crystal & space group & theory & in-plane electron effective mass m*$_{ab}$ [m_0] & electron m* (∥ c) [m_0] \\
\hline
MgCdS2 & P4/mmm & DFT (r2SCAN) & 0.27 & 0.19 \\